the Bethe-Salpeter equation for an X-ray absorption spectrum (on r²SCAN's bands) predicts that CaPb2O2Cl2 in C2/m, monoclinic has a cross-section at the first peak of the Cl K edge by the Bethe-Salpeter equation of 0.14 Mb.